First-principles data

When Co3PdFe in Cmcm, orthorhombic is calculated with EAM (force field), the atomic volume is 12.0 Å³ per atom.